DFT results

| compound | theory | remark | calculated optical band gap (Tauc) [eV] | refractive index at 633 nm |
|---|---|---|---|---|
| amorphous 74.4SiO2–16.3B2O3–9.3BaO (mol%) | r2SCAN with HSE06's shift | a learned potential made the glass | 7.03 | 1.509 |